First-principles data

Formula & Functional & Remark & Result \\
\hline
amorphous Al94Nb6 oxide & r2SCAN+rVV10 & a learned potential made the glass & mass density (ρ) 3.337 g/cm^3; Young's modulus of elasticity 158.842 GPa; avg. CN of cations 4.695; average distance between bonded atoms 1.826 Å; formation energy E_f -3.190 eV/atom \\
a-Ti0.79Al0.21O1.9 & r2SCAN+rVV10 & a learned potential made the glass; this method failed its lab check; its conductivities tend to be low & Allen-Feldman thermal conductivity at 100 K 0.536 W/m-K; Allen-Feldman thermal conductivity at 150 K 0.806 W/m-K; Allen-Feldman thermal conductivity at 200 K 1.00 W/m-K; Allen-Feldman thermal conductivity at 250 K 1.15 W/m-K; Allen-Feldman thermal conductivity at 400 K 1.38 W/m-K; Allen-Feldman thermal conductivity at 500 K 1.46 W/m-K \\